DFT results

crystal; symmetry; theory; magnetic moment [μB/atom]
As2Au2CaRb; No. 164; DFT-r2SCAN; 0.00
CdPSb; No. 5; r2SCAN+rVV10; 0.00